Computed values

Compound	Symmetry	Case	Method	Density of states within about 0.4 eV of the Fermi level [states/eV per atom]	Spin polarisation near the Fermi level [%]	Net spin moment of the cell [μB]	Largest spin moment on one atom [μB]
hexagonal Rh$_3$TbB$_2$	P6/mmm	C$_{B}$ center, 1 in 12	HSEsol	0.291	-1.42	36.04	6.061